Simulation summary

Pt5S4Se3Te3 (space group P1)
functional: r2SCAN+D3(BJ)
a: 3.754 Å
unit-cell edge length b: 6.439 Å
unit cell dimension c: 13.96 Å

YAlO3 (space group Pnma), Cd substituting for Y, 1 in 8
functional: r2SCAN
a: 5.319 Å
unit-cell edge length b: 7.380 Å
unit cell dimension c: 5.185 Å
average distance from the impurity site to the 8 nearest atoms: 2.460 Å
per-atom volume change ΔV/V_0: 0.002 %

Mg₃WN₄ (space group Pmn2₁), vanadium substituting for W, 1 in 4
functional: r2SCAN
a: 6.728 Å
unit-cell edge length b: 5.818 Å
unit cell dimension c: 5.203 Å
average distance from the impurity site to the 4 nearest atoms: 1.810 Å
per-atom volume change ΔV/V_0: -0.890 %

Cu₃FeS₄ (space group I4̄2m), Au substituting for Fe (Au_Fe), 1 in 4
functional: PBEsol
a: 5.158 Å
unit cell dimension c: 10.24 Å
average distance from the impurity site to the 4 nearest atoms: 2.371 Å
per-atom volume change ΔV/V_0: 1.640 %